Calculated properties

formula  symmetry  case  method  remark  density of states within about 0.2 eV of the Fermi level [states/eV per atom]
orthorhombic BaGa₂Mg₅(010) slab  Immm  thickness t = 12.2 Å  optB88-vdW  doubtful  0.460
CuTiGe  Pnma  (010) surface, 9.5 Å film  r2SCAN+SOC  -  0.660
orthorhombic LaP₅Y₄(010) slab  Immm  thickness t = 11.4 Å  r2SCAN  -  0.025
trigonal Ni₂P₂Ta(101̄1) slab  P3̄m1  thickness t = 13.8 Å  r2SCAN  -  0.556